Simulation summary

- Au(001)–corundum-structured Ga2O3(0001) interface: r2SCAN+rVV10 with HSE06 band edges electron injection barrier 2.27 eV [experiment: Au on Ga2O3 (β): Schottky barrier for electrons 1.71 eV (single crystal, (010) face, 300 K, inhomogeneous barrier, methods disagree, internal photoemission)]
- 3C-SiC(100) with a Zn overlayer: r2SCAN with HSE06 band edges (remark: this method failed its lab check) electron injection barrier 0.18 eV, hole injection barrier 2.04 eV
- Pmmn TaNi3(100) deposited on Pnma SrCaSi(100): r2SCAN+rVV10 with HSE06 band edges (remark: this method failed a lab check: a barrier's change between two metals on one substrate) electron injection barrier 0.48 eV, hole injection barrier 0.37 eV
- SiGe(110) with a TaSn2 overlayer: r2SCAN with HSE06 band edges (remark: this method failed its lab check) electron injection barrier 0.71 eV, hole injection barrier 0.32 eV
- AlAs(110) with a Ti overlayer: r2SCAN with HSE06 band edges (remark: this method failed a lab check: a barrier's change between two contacts on one III–V crystal; this method failed a lab check: a barrier's change between two nitrides or other such compounds on Si or Ge) electron injection barrier 0.66 eV, hole injection barrier 1.34 eV
- C2/m Pt3Si(10-1) on P-3m1 Sm2O2S(01-11): r2SCAN+rVV10 with HSE06 band edges (remark: this method failed a lab check: a barrier's change between two metals on one substrate; 4f levels left out) electron injection barrier 2.00 eV, hole injection barrier 1.93 eV
- Pd2B on H-terminated diamond(001): r2SCAN with HSE06 band edges (remark: this method failed its lab check) electron injection barrier 4.66 eV, hole injection barrier 0.64 eV
- ZnSe(110) with an ErAu overlayer: r2SCAN with HSE06 band edges (remark: this method failed its lab check; 4f levels left out) electron injection barrier 0.08 eV, hole injection barrier 2.21 eV